r2SCAN+rVV10 on r2SCAN geometries gives an extra W atom in amorphous SiOₓ with x = 1.5 (charge 0, mean over cells' lowest sites) (remark: not checked against measurements; the glass is a bond-switching model) an insertion energy relative to bulk W of 4.26 eV and a solution energy referenced to the isolated W atom of -4.10 eV.